Calculated properties

bare Cu(111) surface, inhibitor layer of trimethoxy(phenyl)silane (bound by SiPh(OMe)3 → SiC9H13O3* + ½ H2), 1.48 nm² cell by RPBE//r2SCAN+rVV10 (remark: r2SCAN+rVV10 missed its lab check on layers' densities and losses; this layer may not form) => stepwise reaction energy per added molecule for a coverage increase from 0 to 0.7 molecules/nm² 2.21 eV, stepwise reaction energy per added molecule for a coverage increase from 0.7 to 1.3 molecules/nm² 2.21 eV
bare W(110), inhibitor layer of 1,3-dimethylimidazol-2-ylidene (bound by IMe → C5H7N2* + ½ H2), 1.48 nm² cell by r2SCAN+rVV10 (remark: this method missed its lab check on layers' densities and losses; the full layer is bonded otherwise than a lone molecule) => stepwise reaction energy per added molecule for a coverage increase from 2.7 to 3.4 molecules/nm² -1.81 eV, stepwise reaction energy per added molecule for a coverage increase from 3.4 to 4 molecules/nm² -1.17 eV
clean (100)-oriented TiN surface, inhibitor layer of pyrrole (bound by pyrrole → C4H4N* + ½ H2), 1.78 nm² cell by r2SCAN+rVV10 (remark: this method missed its lab check on layers' densities and losses) => stepwise reaction energy per added molecule for a coverage increase from 3.9 to 4.5 molecules/nm² -0.19 eV
a-Al2O3 slab with 7.2 surface OH per nm², inhibitor layer of pentanenitrile (bound by BuCN + H* → C5H10N*), 1.11 nm² cell by r2SCAN+rVV10 (remark: this method missed its lab check on layers' densities and losses; one patch of a glass that a learned potential made; sensitive to the site; the slab has a lower form; this layer may not form) => stepwise reaction energy per added molecule for a coverage increase from 0 to 0.9 molecules/nm² -1.14 eV, stepwise reaction energy per added molecule for a coverage increase from 0.9 to 1.8 molecules/nm² -1.40 eV, stepwise reaction energy per added molecule for a coverage increase from 1.8 to 2.7 molecules/nm² -0.94 eV, stepwise reaction energy per added molecule for a coverage increase from 2.7 to 3.6 molecules/nm² -1.48 eV, stepwise reaction energy per added molecule for a coverage increase from 3.6 to 4.5 molecules/nm² -0.84 eV, stepwise reaction energy per added molecule for a coverage increase from 4.5 to 5.4 molecules/nm² -0.17 eV
pristine m-HfO2(001), ordered monolayer of the phosphonic acid C10H6F17O3P (R-PO(OH)2 → RPO3H* + H*, R = 1H,1H,2H,2H-perfluorodecyl, H* on a surface anion) by r2SCAN+rVV10 on rev-vdW-DF2 geometries (remark: not checked against measurements; a small difference, which magnifies errors; at one density or more, includes a rearrangement of the surface; at one density or more, protons moved, so the layer isn't quite the equation's product) => reaction energy ΔE_r per molecule inserted into the monolayer (from 2.53 to 3.79 molecules/nm², negative if downhill) -3.8 eV
bare Ru(0001), inhibitor layer of butylphosphonic acid (bound by BuPO3H2 → PC4H10O3* + ½ H2), 1.57 nm² cell by r2SCAN+rVV10 (remark: this method missed its lab check on layers' densities and losses) => stepwise reaction energy per added molecule for a coverage increase from 3.8 to 4.4 molecules/nm² -2.45 eV, stepwise reaction energy per added molecule for a coverage increase from 4.4 to 5.1 molecules/nm² -1.81 eV, stepwise reaction energy per added molecule for a coverage increase from 5.1 to 5.7 molecules/nm² -1.14 eV, stepwise reaction energy per added molecule for a coverage increase from 5.7 to 6.3 molecules/nm² 3.15 eV
bare Mo(110), ordered monolayer of the sulfonic acid C4H10O3S (R-SO3H → RSO3* + ½ H2, R = butyl) by optB88-vdW on rev-vdW-DF2 geometries (remark: not checked against measurements; a small difference, which magnifies errors) => reaction energy ΔE_r per molecule inserted into the monolayer (from 3.58 to 4.09 molecules/nm², negative if downhill) -3.3 eV, reaction energy ΔE_r per molecule inserted into the monolayer (from 4.09 to 4.77 molecules/nm², negative if downhill) -3.0 eV
(0001) plane of low quartz (α-SiO2) with a silanol number of 9.7 OH/nm² (all geminal), ordered monolayer of the aminosilane C12H29NSi (O-H* + R-SiMe2(NMe2) → O-SiMe2R* + HNMe2, R = octyl) by BEEF-vdW on rev-vdW-DF2 geometries (remark: not checked against measurements; a small difference, which magnifies errors) => reaction energy ΔE_r per molecule inserted into the monolayer (from 1.95 to 2.44 molecules/nm², negative if downhill) -0.5 eV, reaction energy ΔE_r per molecule inserted into the monolayer (from 2.44 to 3.25 molecules/nm², negative if downhill) 1.1 eV
amorphous Si3N4 with 4.3 NH2 and 4.3 NH per nm², inhibitor layer of butanethiol (bound by BuSH + NH2* → C4H9S* + NH3), 1.16 nm² cell by ωB97M-V//r2SCAN+rVV10 (remark: r2SCAN+rVV10 missed its lab check on layers' densities and losses; one patch of a glass that a learned potential made; the slab has a lower form; this layer may not form) => stepwise reaction energy per added molecule for a coverage increase from 0 to 0.9 molecules/nm² -0.39 eV, stepwise reaction energy per added molecule for a coverage increase from 0.9 to 1.7 molecules/nm² -0.41 eV, stepwise reaction energy per added molecule for a coverage increase from 1.7 to 2.6 molecules/nm² -0.51 eV, stepwise reaction energy per added molecule for a coverage increase from 2.6 to 3.4 molecules/nm² 0.11 eV